Calculated properties

We ran r²SCAN on GeSi₂N₄ [Pm] (biaxial ε∥ = -3%, (100) plane) and found that its computed bandgap energy is 4.41 eV.